Calculated properties

* Cu2CdO4 (space group I41/a, No. 88), Cl_O, 1 out of 16: HSE06 calculated largest eigenvalue gap in the neighborhood of the Fermi level 1.403 eV, calculated E_gap (HOMO-LUMO) 0.000 eV